- aniline adsorbed on bare WC(0001), ending in W, coverage 1.14 × 10¹⁴ cm⁻², molecular state: r2SCAN+rVV10 shortest bond from adsorbate C to surface W 2.21 Å, shortest bond from adsorbate N to surface W 2.29 Å, largest change in C-C bond length on adsorption 0.064 Å, largest change in C-N bond length on adsorption 0.044 Å, largest change in C-H bond length on adsorption 0.010 Å